Relaxed structures from a DFT study of these cases:
- an N vacancy with added O near the interface of pseudomorphic Al0.25Ga0.75N on GaN(0001)
- an N vacancy near the interface of pseudomorphic Al0.25Ga0.75N on GaN(0001)

They can include metastable forms and reference structures, such as a clean host or a free molecule. Learned potentials proposed many of the starting structures, and made any amorphous part.

A periodic cell (Al20Ga140N159O, charge -1), relaxed in HSE06:
320
Lattice="12.7344 0 0 0 11.0283 0 0 0 25.7721" pbc="T T T"
N -0.001 1.841 0.705
N 3.183 1.838 0.662
N 6.366 1.841 0.711
N 9.549 1.838 0.662
N 1.589 4.594 0.705
N 4.777 4.595 0.708
N 7.956 4.595 0.708
N 11.143 4.594 0.705
N -0.001 7.352 0.661
N 3.183 7.355 0.708
N 6.366 7.353 0.667
N 9.549 7.355 0.708
N 1.593 10.109 0.707
N 4.773 10.108 0.711
N 7.959 10.108 0.711
N 11.139 10.109 0.707
Ga 1.595 0.922 1.329
Ga 4.769 0.922 1.333
Ga 7.963 0.922 1.333
Ga 11.136 0.922 1.329
Ga 3.182 3.671 1.329
Ga 6.366 3.676 1.345
Ga 9.549 3.671 1.329
Ga 12.733 3.676 1.341
Ga 1.586 6.436 1.329
Ga 4.779 6.436 1.333
Ga 7.953 6.436 1.333
Ga 11.146 6.436 1.329
Ga -0.001 9.185 1.328
Ga 3.182 9.19 1.345
Ga 6.366 9.185 1.337
Ga 9.549 9.19 1.345
N 1.593 0.919 3.283
N 4.774 0.919 3.287
N 7.958 0.919 3.287
N 11.139 0.919 3.283
N 3.184 3.674 3.284
N 6.366 3.676 3.295
N 9.548 3.674 3.284
N 12.733 3.677 3.29
N 1.59 6.436 3.283
N 4.777 6.435 3.288
N 7.955 6.435 3.288
N 11.142 6.436 3.283
N 3.183 9.191 3.295
N 6.366 9.188 3.292
N 9.548 9.191 3.295
N 12.733 9.19 3.282
Ga -0.001 1.836 3.921
Ga 3.183 1.838 3.926
Ga 6.366 1.837 3.929
Ga 9.549 1.838 3.926
Ga 1.593 4.597 3.921
Ga 4.774 4.596 3.926
Ga 7.958 4.596 3.927
Ga 11.139 4.597 3.921
Ga -0.001 7.354 3.925
Ga 3.184 7.352 3.926
Ga 6.366 7.352 3.935
Ga 9.549 7.352 3.926
Ga 1.59 10.109 3.925
Ga 4.775 10.11 3.931
Ga 7.957 10.11 3.931
Ga 11.142 10.109 3.925
N -0.001 1.834 5.87
N 3.186 1.837 5.873
N 6.366 1.839 5.883
N 9.546 1.837 5.873
N 1.595 4.598 5.87
N 4.777 4.597 5.878
N 7.955 4.597 5.878
N 11.138 4.597 5.87
N -0.001 7.356 5.872
N 3.186 7.354 5.878
N 6.366 7.352 5.887
N 9.546 7.354 5.878
N 1.591 10.107 5.877
N 4.775 10.11 5.885
N 7.957 10.11 5.885
N 11.141 10.107 5.877
Ga 1.593 0.918 6.513
Ga 4.774 0.92 6.524
Ga 7.958 0.92 6.524
Ga 11.139 0.918 6.512
Ga -0.001 3.676 6.505
Ga 3.184 3.675 6.513
Ga 6.366 3.678 6.526
Ga 9.548 3.675 6.513
Ga 1.59 6.437 6.513
Ga 4.773 6.433 6.525
Ga 7.959 6.433 6.525
Ga 11.142 6.437 6.512
Ga -0.001 9.191 6.522
Ga 3.181 9.19 6.526
Ga 6.366 9.191 6.526
Ga 9.55 9.19 6.525
N -0.001 3.677 8.443
N 1.599 0.917 8.456
N 4.776 0.918 8.477
N 7.956 0.918 8.477
N 11.133 0.917 8.456
N 3.189 3.671 8.456
N 6.366 3.677 8.48
N 9.543 3.671 8.456
N 1.589 6.443 8.456
N 4.772 6.432 8.478
N 7.959 6.432 8.478
N 11.143 6.443 8.456
N 3.182 9.19 8.48
N 6.366 9.189 8.48
N 9.55 9.19 8.48
N 12.733 9.195 8.475
Ga 3.179 1.84 9.11
Ga 6.366 1.837 9.118
Ga 9.553 1.84 9.111
Ga 12.733 1.839 9.093
Ga 1.59 4.596 9.093
Ga 4.767 4.593 9.12
Ga 7.965 4.593 9.12
Ga 11.142 4.596 9.092
Ga 3.176 7.348 9.12
Ga 6.366 7.349 9.117
Ga 9.556 7.348 9.12
Ga -0.001 7.353 9.111
Ga 1.588 10.117 9.119
Ga 4.774 10.11 9.119
Ga 7.958 10.11 9.119
Ga 11.144 10.117 9.12
N -0.001 1.81 11.009
N 1.617 4.612 11.008
N 11.116 4.612 11.008
N 3.181 1.839 11.065
N 6.366 1.833 11.075
N 9.551 1.839 11.066
N 4.772 4.592 11.076
N 7.96 4.592 11.076
N -0.001 7.354 11.065
N 3.181 7.352 11.076
N 6.367 7.351 11.071
N 9.552 7.352 11.076
N 1.591 10.113 11.076
N 4.777 10.112 11.075
N 7.955 10.112 11.075
N 11.142 10.113 11.076
Ga 1.571 0.941 11.701
Ga 4.766 0.924 11.712
Ga 7.966 0.925 11.712
Ga 11.162 0.94 11.702
Ga 3.153 3.682 11.701
Ga 6.366 3.676 11.699
Ga 9.579 3.682 11.701
Ga 1.581 6.408 11.701
Ga 4.772 6.431 11.71
Ga 7.961 6.43 11.71
Ga 11.151 6.408 11.701
Ga -0.001 9.187 11.71
Ga 3.179 9.19 11.699
Ga 6.366 9.188 11.712
Ga 9.553 9.191 11.699
Ga -0.001 3.679 11.832
N 6.366 3.674 13.649
N 3.185 9.192 13.65
N 9.548 9.191 13.65
N 1.618 0.939 13.675
N 4.741 0.939 13.676
N 7.991 0.94 13.676
N 11.114 0.939 13.676
N 3.177 3.642 13.674
N 9.555 3.641 13.675
N 1.56 6.447 13.675
N 4.804 6.449 13.675
N 7.928 6.449 13.675
N 11.173 6.448 13.675
N 6.366 9.157 13.675
N 12.733 9.153 13.677
Ga -0.001 1.787 14.343
Al 3.178 1.841 14.283
Ga 6.366 1.841 14.291
Al 9.555 1.84 14.284
Ga 1.631 4.619 14.34
Ga 4.778 4.592 14.293
Ga 7.954 4.592 14.293
Ga 11.1 4.62 14.341
Al 0 7.348 14.284
Ga 3.184 7.357 14.293
Al 6.366 7.352 14.276
Ga 9.548 7.357 14.294
Ga 1.595 10.104 14.294
Ga 4.772 10.111 14.291
Ga 7.96 10.111 14.29
Ga 11.138 10.104 14.295
O 12.732 3.674 14.676
N 3.181 1.839 16.182
N 9.551 1.839 16.183
N -0.001 7.349 16.182
N 6.367 7.355 16.174
N 7.983 10.098 16.25
N -0.001 1.759 16.319
N 6.365 1.874 16.251
N 1.657 4.635 16.317
N 4.82 4.578 16.251
N 7.91 4.578 16.251
N 11.074 4.635 16.318
N 3.199 7.4 16.251
N 9.533 7.401 16.251
N 1.632 10.072 16.253
N 4.748 10.097 16.25
N 11.1 10.072 16.253
Al 12.733 3.676 16.664
Ga 6.366 9.183 16.85
Ga 1.609 0.896 16.88
Ga 4.767 0.926 16.852
Ga 7.964 0.927 16.852
Ga 11.123 0.896 16.88
Ga 3.207 3.671 16.879
Al 6.365 3.676 16.851
Ga 9.524 3.672 16.879
Ga 4.784 6.436 16.85
Ga 7.948 6.435 16.85
Ga 1.601 6.46 16.878
Ga 11.13 6.46 16.879
Ga -0.001 9.18 16.852
Al 3.193 9.19 16.851
Al 9.539 9.191 16.851
N 6.366 3.676 18.747
N 12.732 3.676 18.669
N 3.187 9.191 18.747
N 9.545 9.191 18.747
N 1.637 0.93 18.834
N 4.746 0.936 18.814
N 7.986 0.936 18.813
N 11.095 0.93 18.834
N 3.195 3.632 18.834
N 9.536 3.632 18.834
N 1.559 6.468 18.833
N 4.808 6.451 18.813
N 7.924 6.451 18.813
N 11.172 6.468 18.834
N 6.366 9.152 18.811
N 12.733 9.158 18.815
Al 3.188 1.835 19.422
Ga 6.366 1.846 19.414
Al 9.543 1.835 19.422
Ga 12.733 1.863 19.374
Ga 1.568 4.583 19.374
Ga 4.783 4.592 19.42
Ga 7.949 4.592 19.42
Ga 11.163 4.583 19.375
Ga 3.186 7.361 19.42
Al 6.366 7.352 19.411
Ga 9.545 7.361 19.42
Al 12.733 7.36 19.422
Ga 1.599 10.103 19.42
Ga 4.769 10.106 19.413
Ga 7.962 10.106 19.413
Ga 11.133 10.103 19.42
N 3.187 1.836 21.311
N 9.546 1.836 21.311
N -0.001 7.355 21.311
N 6.366 7.353 21.303
N -0.001 1.879 21.354
N 6.366 1.876 21.375
N 1.556 4.575 21.354
N 4.809 4.579 21.379
N 7.923 4.579 21.379
N 11.176 4.575 21.354
N 3.187 7.391 21.378
N 9.546 7.391 21.378
N 1.623 10.088 21.379
N 4.743 10.091 21.374
N 7.989 10.091 21.374
N 11.108 10.088 21.379
Ga 1.593 0.926 21.963
Ga 4.768 0.923 21.976
Ga 7.964 0.923 21.976
Ga 11.139 0.926 21.963
Ga 3.178 3.671 21.963
Al 6.366 3.676 21.977
Ga 9.554 3.671 21.963
Al 12.733 3.676 21.959
Ga 1.584 6.432 21.963
Ga 4.783 6.439 21.975
Ga 7.949 6.438 21.975
Ga 11.148 6.432 21.963
Ga -0.001 9.181 21.977
Al 3.183 9.191 21.977
Ga 6.366 9.182 21.973
Al 9.549 9.191 21.977
N 1.624 0.94 23.924
N 4.741 0.938 23.932
N 7.991 0.938 23.932
N 11.108 0.94 23.924
N 3.182 3.638 23.925
N 9.55 3.638 23.925
N 6.366 3.675 23.87
N 12.733 3.676 23.858
N 1.557 6.452 23.924
N 4.81 6.454 23.932
N 7.922 6.454 23.932
N 11.175 6.452 23.924
N 3.183 9.191 23.87
N 6.366 9.15 23.931
N 9.548 9.191 23.87
N 12.733 9.151 23.933
Ga -0.001 1.845 24.523
Al 3.181 1.839 24.534
Ga 6.366 1.843 24.532
Al 9.551 1.839 24.534
Ga 1.585 4.592 24.523
Ga 4.777 4.593 24.528
Ga 7.955 4.592 24.528
Ga 11.147 4.592 24.523
Al -0.001 7.351 24.533
Ga 3.181 7.356 24.527
Al 6.366 7.353 24.541
Ga 9.551 7.356 24.527
Ga 1.595 10.109 24.527
Ga 4.77 10.106 24.532
Ga 7.961 10.107 24.532
Ga 11.137 10.109 24.527

A periodic cell (Al20Ga140N159O, charge -1), relaxed in HSE06:
320
Lattice="12.7344 0 0 0 11.0283 0 0 0 25.7721" pbc="T T T"
N -0.001 1.841 0.705
N 3.182 1.838 0.66
N 6.366 1.841 0.704
N 9.55 1.838 0.66
N 1.589 4.594 0.705
N 4.776 4.594 0.705
N 7.956 4.594 0.705
N 11.143 4.594 0.705
N -0.001 7.352 0.66
N 3.182 7.355 0.705
N 6.366 7.353 0.66
N 9.55 7.355 0.705
N 1.593 10.109 0.705
N 4.772 10.108 0.704
N 7.96 10.108 0.704
N 11.139 10.109 0.705
Ga 1.595 0.922 1.33
Ga 4.769 0.922 1.33
Ga 7.962 0.922 1.33
Ga 11.136 0.922 1.33
Ga 3.182 3.671 1.33
Ga 6.366 3.676 1.343
Ga 9.549 3.671 1.33
Ga 12.733 3.676 1.344
Ga 1.586 6.436 1.33
Ga 4.779 6.436 1.33
Ga 7.953 6.436 1.33
Ga 11.146 6.436 1.33
Ga -0.001 9.185 1.33
Ga 3.182 9.191 1.343
Ga 6.366 9.185 1.33
Ga 9.549 9.191 1.343
N 1.592 0.92 3.284
N 4.773 0.92 3.284
N 7.96 0.92 3.284
N 11.14 0.92 3.284
N -0.001 3.676 3.293
N 3.183 3.674 3.284
N 6.366 3.676 3.292
N 9.55 3.674 3.284
N 1.589 6.434 3.284
N 4.776 6.435 3.284
N 7.956 6.435 3.284
N 11.143 6.434 3.284
N -0.001 9.188 3.284
N 3.183 9.191 3.292
N 6.366 9.188 3.284
N 9.55 9.191 3.292
Ga -0.001 1.837 3.924
Ga 3.183 1.838 3.926
Ga 6.366 1.837 3.923
Ga 9.549 1.838 3.926
Ga 1.592 4.596 3.924
Ga 4.774 4.596 3.923
Ga 7.958 4.596 3.923
Ga 11.14 4.596 3.924
Ga -0.001 7.353 3.926
Ga 3.183 7.352 3.923
Ga 6.366 7.353 3.927
Ga 9.549 7.352 3.923
Ga 1.59 10.11 3.923
Ga 4.775 10.11 3.924
Ga 7.957 10.11 3.924
Ga 11.142 10.11 3.923
N 3.183 1.838 5.879
N 6.366 1.838 5.878
N 9.549 1.838 5.879
N 12.733 1.838 5.88
N 1.591 4.596 5.88
N 4.774 4.596 5.878
N 7.957 4.596 5.878
N 11.141 4.596 5.88
N 3.183 7.352 5.878
N 6.366 7.353 5.879
N 9.549 7.352 5.878
N 12.733 7.353 5.879
N 1.59 10.109 5.878
N 4.774 10.11 5.878
N 7.957 10.11 5.878
N 11.141 10.11 5.878
Ga 1.591 0.918 6.514
Ga 4.775 0.919 6.516
Ga 7.957 0.919 6.516
Ga 11.14 0.918 6.514
Ga 3.184 3.676 6.514
Ga 6.366 3.676 6.516
Ga 9.548 3.676 6.514
Ga 12.733 3.676 6.516
Ga 1.591 6.435 6.514
Ga 4.774 6.434 6.516
Ga 7.957 6.434 6.516
Ga 11.14 6.435 6.514
Ga 3.183 9.191 6.516
Ga 6.366 9.191 6.516
Ga 9.549 9.191 6.516
Ga 12.733 9.191 6.515
N 1.592 0.918 8.472
N 4.776 0.919 8.471
N 7.957 0.918 8.472
N 11.141 0.918 8.472
N -0.001 3.676 8.482
N 3.185 3.676 8.472
N 6.367 3.676 8.475
N 9.548 3.676 8.472
N 1.592 6.435 8.472
N 4.775 6.434 8.472
N 7.958 6.434 8.472
N 11.141 6.435 8.472
N -0.001 9.191 8.471
N 3.184 9.191 8.475
N 6.366 9.19 8.472
N 9.549 9.191 8.475
Ga -0.001 1.83 9.1
Ga 3.185 1.837 9.104
Ga 6.366 1.836 9.109
Ga 9.547 1.837 9.104
Ga 1.598 4.599 9.1
Ga 4.775 4.597 9.109
Ga 7.957 4.597 9.109
Ga 11.134 4.599 9.1
Ga -0.001 7.354 9.104
Ga 3.185 7.352 9.109
Ga 6.366 7.353 9.107
Ga 9.547 7.352 9.109
Ga 1.59 10.108 9.108
Ga 4.777 10.11 9.11
Ga 7.956 10.11 9.109
Ga 11.142 10.109 9.108
N 3.183 1.838 11.063
N 6.365 1.835 11.069
N 9.547 1.838 11.063
N 12.733 1.835 11.077
N 1.593 4.598 11.078
N 4.771 4.597 11.07
N 7.96 4.597 11.07
N 11.137 4.598 11.077
N 3.182 7.35 11.07
N 9.548 7.35 11.07
N 6.365 7.352 11.065
N 12.732 7.354 11.063
N 1.587 10.112 11.07
N 4.777 10.111 11.069
N 7.954 10.111 11.069
N 11.143 10.112 11.07
Ga 12.733 3.677 11.614
Ga 1.599 0.918 11.701
Ga 4.774 0.919 11.706
Ga 7.957 0.919 11.706
Ga 11.132 0.918 11.701
Ga 3.188 3.67 11.701
Ga 6.365 3.675 11.693
Ga 9.543 3.67 11.701
Ga 1.588 6.442 11.701
Ga 4.777 6.435 11.706
Ga 7.954 6.435 11.706
Ga 11.143 6.442 11.701
Ga 3.184 9.191 11.693
Ga 6.366 9.188 11.707
Ga 9.547 9.191 11.693
Ga 12.733 9.191 11.706
O 0 3.676 13.643
N 6.367 3.673 13.645
N 3.185 9.192 13.645
N 9.549 9.191 13.645
N 1.621 0.943 13.669
N 4.744 0.938 13.672
N 7.99 0.937 13.672
N 11.113 0.943 13.67
N 3.177 3.638 13.67
N 9.557 3.639 13.67
N 1.556 6.448 13.67
N 4.805 6.45 13.672
N 7.928 6.449 13.672
N 11.177 6.447 13.669
N 0 9.155 13.672
N 6.367 9.155 13.672
Ga 0 1.773 14.307
Al 3.187 1.836 14.278
Ga 6.367 1.839 14.287
Al 9.546 1.836 14.278
Ga 1.648 4.628 14.307
Ga 4.785 4.595 14.287
Ga 7.947 4.595 14.287
Ga 11.085 4.628 14.307
Al -0.001 7.356 14.278
Ga 3.191 7.362 14.287
Al 6.366 7.354 14.273
Ga 9.543 7.361 14.287
Ga 1.597 10.1 14.288
Ga 4.775 10.109 14.287
Ga 7.958 10.109 14.287
Ga 11.136 10.1 14.288
N 3.183 1.838 16.171
N 9.548 1.838 16.171
N 6.365 1.873 16.247
N 12.733 1.879 16.24
N 1.555 4.576 16.24
N 4.803 4.577 16.246
N 7.928 4.577 16.246
N 11.175 4.576 16.24
N 3.181 7.387 16.246
N 6.365 7.351 16.169
N 9.55 7.387 16.246
N 12.732 7.354 16.171
N 1.621 10.094 16.247
N 4.744 10.091 16.247
N 7.987 10.091 16.247
N 11.11 10.094 16.246
Ga 4.769 0.921 16.849
Ga 7.962 0.921 16.849
Al 6.365 3.675 16.845
Al 12.733 3.677 16.849
Ga 4.782 6.438 16.849
Ga 7.949 6.438 16.849
Al 3.184 9.191 16.845
Ga 6.366 9.181 16.848
Al 9.548 9.191 16.845
Ga 1.604 0.922 16.854
Ga 11.127 0.922 16.854
Ga 3.187 3.663 16.854
Ga 9.544 3.663 16.853
Ga 1.582 6.445 16.854
Ga 11.149 6.445 16.854
Ga 12.733 9.186 16.851
N -0.001 3.676 18.734
N 6.366 3.676 18.737
N 3.182 9.19 18.737
N 9.55 9.19 18.737
N 1.623 0.939 18.808
N 4.742 0.938 18.807
N 7.991 0.938 18.807
N 11.109 0.939 18.808
N 3.182 3.639 18.808
N 9.55 3.639 18.807
N 1.558 6.452 18.808
N 4.807 6.452 18.806
N 7.925 6.452 18.807
N 11.175 6.452 18.807
N -0.001 9.153 18.808
N 6.366 9.152 18.806
Ga -0.001 1.846 19.411
Al 3.184 1.838 19.41
Ga 6.366 1.846 19.409
Al 9.548 1.838 19.41
Ga 1.584 4.591 19.411
Ga 4.782 4.592 19.41
Ga 7.95 4.592 19.41
Ga 11.148 4.592 19.411
Al -0.001 7.353 19.411
Ga 3.184 7.361 19.41
Al 6.366 7.353 19.408
Ga 9.549 7.361 19.41
Ga 1.598 10.105 19.41
Ga 4.768 10.105 19.409
Ga 7.964 10.105 19.409
Ga 11.134 10.104 19.41
N 3.182 1.838 21.297
N 9.549 1.838 21.297
N -0.001 7.353 21.298
N 6.366 7.352 21.297
N 6.366 1.876 21.366
N 12.733 1.876 21.367
N 1.558 4.576 21.367
N 4.806 4.577 21.366
N 7.925 4.577 21.367
N 11.174 4.577 21.367
N 3.182 7.39 21.366
N 9.55 7.39 21.366
N 1.623 10.091 21.367
N 4.741 10.091 21.366
N 7.99 10.091 21.366
N 11.109 10.091 21.367
Ga 1.598 0.924 21.97
Ga 4.767 0.923 21.969
Ga 7.965 0.923 21.969
Ga 11.133 0.923 21.97
Ga 3.183 3.667 21.97
Al 6.366 3.676 21.971
Ga 9.549 3.667 21.97
Al 12.733 3.676 21.972
Ga 1.583 6.438 21.97
Ga 4.782 6.438 21.969
Ga 7.95 6.438 21.969
Ga 11.149 6.438 21.97
Al 3.182 9.19 21.971
Ga 6.366 9.181 21.969
Al 9.549 9.191 21.971
Ga 12.733 9.182 21.97
N 1.625 0.939 23.924
N 4.74 0.939 23.924
N 7.992 0.939 23.924
N 11.107 0.939 23.924
N 3.182 3.637 23.924
N 9.55 3.637 23.924
N 6.366 3.676 23.861
N 12.733 3.676 23.862
N 1.556 6.453 23.924
N 4.809 6.453 23.924
N 7.923 6.453 23.924
N 11.176 6.453 23.924
N -0.001 9.151 23.924
N 3.182 9.19 23.861
N 6.366 9.151 23.924
N 9.55 9.19 23.861
Ga -0.001 1.843 24.527
Al 3.183 1.838 24.536
Ga 6.366 1.843 24.527
Al 9.549 1.838 24.536
Ga 1.586 4.593 24.527
Ga 4.779 4.593 24.527
Ga 7.953 4.593 24.527
Ga 11.146 4.593 24.527
Al -0.001 7.352 24.536
Ga 3.183 7.358 24.527
Al 6.366 7.352 24.535
Ga 9.55 7.358 24.527
Ga 1.595 10.107 24.527
Ga 4.77 10.107 24.526
Ga 7.962 10.107 24.527
Ga 11.137 10.107 24.527

A periodic cell (Al20Ga140N159O, net moment 1 μB), relaxed in HSE06:
320
Lattice="12.7344 0 0 0 11.0283 0 0 0 25.7721" pbc="T T T"
N -0.001 1.841 0.712
N 3.182 1.838 0.667
N 6.366 1.841 0.711
N 9.55 1.838 0.667
N 1.589 4.594 0.712
N 4.776 4.594 0.711
N 7.956 4.594 0.711
N 11.143 4.594 0.712
N -0.001 7.352 0.667
N 3.182 7.354 0.711
N 6.366 7.352 0.666
N 9.55 7.354 0.711
N 1.593 10.108 0.711
N 4.772 10.108 0.711
N 7.96 10.108 0.71
N 11.139 10.108 0.711
Ga 1.595 0.922 1.335
Ga 4.769 0.922 1.334
Ga 7.962 0.922 1.334
Ga 11.136 0.922 1.335
Ga 3.182 3.671 1.335
Ga 6.366 3.676 1.347
Ga 9.549 3.671 1.335
Ga 12.733 3.676 1.349
Ga 1.586 6.436 1.335
Ga 4.779 6.436 1.334
Ga 7.953 6.436 1.334
Ga 11.146 6.436 1.335
Ga -0.001 9.185 1.335
Ga 3.182 9.191 1.347
Ga 6.366 9.185 1.334
Ga 9.549 9.191 1.347
N 1.592 0.92 3.292
N 4.772 0.92 3.29
N 7.96 0.92 3.29
N 11.14 0.92 3.292
N 3.182 3.674 3.292
N 6.366 3.676 3.299
N 9.55 3.674 3.292
N 12.733 3.676 3.3
N 1.589 6.434 3.292
N 4.776 6.435 3.29
N 7.956 6.435 3.291
N 11.143 6.434 3.292
N 3.182 9.191 3.299
N 6.366 9.188 3.29
N 9.549 9.19 3.299
N 12.733 9.188 3.291
Ga -0.001 1.837 3.928
Ga 3.183 1.838 3.93
Ga 6.366 1.837 3.927
Ga 9.549 1.838 3.93
Ga 1.592 4.596 3.928
Ga 4.774 4.596 3.927
Ga 7.958 4.596 3.927
Ga 11.14 4.596 3.928
Ga -0.001 7.353 3.93
Ga 3.183 7.352 3.927
Ga 6.366 7.353 3.93
Ga 9.549 7.352 3.927
Ga 1.59 10.11 3.927
Ga 4.775 10.11 3.927
Ga 7.957 10.11 3.927
Ga 11.142 10.11 3.927
N -0.001 1.838 5.887
N 3.183 1.838 5.886
N 6.366 1.838 5.883
N 9.549 1.838 5.886
N 1.591 4.596 5.887
N 4.774 4.596 5.884
N 7.958 4.596 5.884
N 11.142 4.595 5.887
N -0.001 7.353 5.886
N 3.183 7.352 5.884
N 6.366 7.353 5.885
N 9.549 7.352 5.884
N 1.591 10.11 5.884
N 4.775 10.11 5.884
N 7.957 10.11 5.883
N 11.142 10.11 5.884
Ga 1.591 0.918 6.518
Ga 4.775 0.919 6.518
Ga 7.957 0.918 6.518
Ga 11.141 0.918 6.517
Ga -0.001 3.676 6.519
Ga 3.184 3.676 6.518
Ga 6.366 3.676 6.518
Ga 9.548 3.676 6.518
Ga 1.591 6.435 6.518
Ga 4.774 6.434 6.518
Ga 7.957 6.434 6.518
Ga 11.14 6.435 6.518
Ga -0.001 9.191 6.518
Ga 3.183 9.191 6.518
Ga 6.366 9.191 6.519
Ga 9.549 9.191 6.518
N 1.591 0.918 8.478
N 4.775 0.919 8.476
N 7.957 0.919 8.476
N 11.14 0.918 8.477
N -0.001 3.676 8.488
N 3.183 3.676 8.478
N 6.366 3.676 8.479
N 9.548 3.676 8.478
N 1.591 6.434 8.478
N 4.774 6.433 8.476
N 7.957 6.434 8.476
N 11.14 6.435 8.478
N 3.183 9.191 8.479
N 6.366 9.191 8.476
N 9.549 9.191 8.479
N 12.733 9.191 8.476
Ga 3.185 1.837 9.106
Ga 6.366 1.837 9.111
Ga 9.547 1.837 9.107
Ga 12.733 1.831 9.102
Ga 1.598 4.599 9.103
Ga 4.775 4.597 9.11
Ga 7.957 4.597 9.11
Ga 11.134 4.599 9.102
Ga -0.001 7.354 9.106
Ga 3.185 7.352 9.11
Ga 6.366 7.353 9.109
Ga 9.547 7.352 9.11
Ga 1.59 10.108 9.11
Ga 4.777 10.11 9.111
Ga 7.955 10.11 9.111
Ga 11.142 10.108 9.11
N -0.001 1.835 11.082
N 3.184 1.838 11.065
N 6.366 1.835 11.071
N 9.548 1.838 11.066
N 1.594 4.597 11.083
N 4.772 4.597 11.072
N 7.96 4.597 11.072
N 11.139 4.598 11.083
N 3.183 7.349 11.072
N 9.549 7.35 11.072
N -0.001 7.354 11.066
N 6.367 7.352 11.067
N 1.589 10.111 11.072
N 4.777 10.111 11.071
N 7.955 10.111 11.071
N 11.144 10.112 11.072
Ga -0.001 3.677 11.611
Ga 1.601 0.917 11.702
Ga 4.775 0.918 11.707
Ga 7.956 0.918 11.707
Ga 11.132 0.917 11.702
Ga 3.19 3.67 11.702
Ga 6.366 3.675 11.694
Ga 9.542 3.67 11.702
Ga 1.589 6.443 11.702
Ga 4.778 6.435 11.707
Ga 7.955 6.435 11.707
Ga 11.143 6.444 11.703
Ga -0.001 9.191 11.707
Ga 3.185 9.191 11.694
Ga 6.366 9.188 11.708
Ga 9.547 9.192 11.694
N 6.366 3.673 13.646
O 12.732 3.676 13.645
N 3.183 9.192 13.646
N 9.55 9.192 13.646
N 1.619 0.945 13.67
N 4.742 0.937 13.672
N 7.989 0.937 13.672
N 11.113 0.945 13.67
N 3.174 3.639 13.67
N 9.557 3.638 13.67
N 1.555 6.446 13.669
N 4.803 6.45 13.672
N 7.929 6.449 13.672
N 11.178 6.447 13.67
N 6.366 9.155 13.672
N 12.733 9.156 13.672
Ga -0.001 1.769 14.31
Al 3.188 1.836 14.28
Ga 6.366 1.838 14.29
Al 9.544 1.835 14.28
Ga 1.65 4.63 14.31
Ga 4.785 4.596 14.289
Ga 7.947 4.596 14.29
Ga 11.08 4.631 14.311
Al 0 7.357 14.28
Ga 3.19 7.361 14.29
Al 6.366 7.354 14.275
Ga 9.542 7.361 14.29
Ga 1.596 10.101 14.29
Ga 4.775 10.109 14.29
Ga 7.957 10.109 14.289
Ga 11.136 10.101 14.291
N 3.183 1.838 16.171
N 9.549 1.838 16.172
N -0.001 1.88 16.238
N 6.365 1.873 16.246
N 1.554 4.575 16.237
N 4.802 4.577 16.245
N 7.928 4.577 16.246
N 11.177 4.575 16.238
N -0.001 7.354 16.172
N 3.181 7.386 16.245
N 6.367 7.351 16.17
N 9.551 7.387 16.245
N 1.621 10.095 16.246
N 4.744 10.091 16.246
N 7.988 10.091 16.246
N 11.111 10.095 16.246
Al 6.365 3.675 16.848
Al 3.184 9.191 16.848
Al 9.548 9.191 16.848
Ga 1.605 0.922 16.857
Ga 4.769 0.921 16.853
Ga 7.962 0.921 16.852
Ga 11.127 0.922 16.857
Ga 3.188 3.663 16.857
Ga 9.543 3.663 16.857
Al 12.733 3.677 16.853
Ga 1.582 6.445 16.857
Ga 4.783 6.438 16.852
Ga 7.95 6.438 16.852
Ga 11.149 6.445 16.857
Ga -0.001 9.186 16.854
Ga 6.366 9.181 16.851
N 6.366 3.676 18.738
N 12.732 3.676 18.736
N 3.181 9.19 18.738
N 9.55 9.19 18.738
N 1.622 0.939 18.808
N 4.741 0.938 18.808
N 7.991 0.938 18.807
N 11.11 0.939 18.808
N 3.181 3.639 18.808
N 9.55 3.639 18.808
N 1.557 6.451 18.808
N 4.806 6.452 18.807
N 7.925 6.452 18.807
N 11.174 6.451 18.808
N 6.366 9.153 18.807
N 12.733 9.153 18.808
Al 3.183 1.838 19.414
Ga 6.366 1.846 19.414
Al 9.548 1.838 19.414
Ga 12.733 1.846 19.417
Ga 1.584 4.591 19.417
Ga 4.782 4.592 19.414
Ga 7.95 4.592 19.414
Ga 11.147 4.592 19.417
Ga 3.183 7.361 19.414
Al 6.366 7.353 19.412
Ga 9.548 7.361 19.414
Al 12.733 7.353 19.414
Ga 1.598 10.105 19.415
Ga 4.768 10.105 19.413
Ga 7.964 10.105 19.413
Ga 11.134 10.105 19.415
N 3.182 1.838 21.3
N 9.55 1.838 21.3
N -0.001 7.352 21.3
N 6.366 7.352 21.3
N -0.001 1.876 21.37
N 6.366 1.875 21.369
N 1.558 4.576 21.37
N 4.806 4.577 21.369
N 7.926 4.576 21.369
N 11.174 4.577 21.37
N 3.182 7.39 21.369
N 9.55 7.39 21.369
N 1.623 10.091 21.37
N 4.742 10.091 21.369
N 7.99 10.091 21.369
N 11.109 10.091 21.37
Ga 1.599 0.924 21.975
Ga 4.767 0.923 21.974
Ga 7.965 0.923 21.974
Ga 11.133 0.923 21.975
Ga 3.183 3.667 21.975
Al 6.366 3.676 21.975
Ga 9.549 3.667 21.975
Al 12.733 3.676 21.977
Ga 1.583 6.438 21.975
Ga 4.782 6.438 21.974
Ga 7.95 6.438 21.974
Ga 11.149 6.438 21.975
Ga -0.001 9.182 21.975
Al 3.183 9.191 21.975
Ga 6.366 9.181 21.974
Al 9.549 9.191 21.975
N 1.625 0.939 23.929
N 4.74 0.939 23.929
N 7.992 0.939 23.929
N 11.107 0.939 23.929
N 3.182 3.637 23.929
N 9.55 3.637 23.929
N 6.366 3.676 23.866
N 12.733 3.676 23.867
N 1.556 6.453 23.929
N 4.808 6.453 23.929
N 7.923 6.453 23.929
N 11.176 6.453 23.929
N 3.182 9.19 23.866
N 6.366 9.151 23.928
N 9.55 9.19 23.866
N 12.733 9.151 23.929
Ga -0.001 1.843 24.533
Al 3.183 1.838 24.541
Ga 6.366 1.843 24.532
Al 9.55 1.838 24.541
Ga 1.586 4.593 24.533
Ga 4.779 4.593 24.532
Ga 7.953 4.593 24.532
Ga 11.146 4.593 24.533
Al -0.001 7.352 24.541
Ga 3.183 7.357 24.532
Al 6.366 7.352 24.541
Ga 9.55 7.357 24.532
Ga 1.595 10.107 24.532
Ga 4.77 10.107 24.532
Ga 7.962 10.107 24.532
Ga 11.137 10.107 24.532
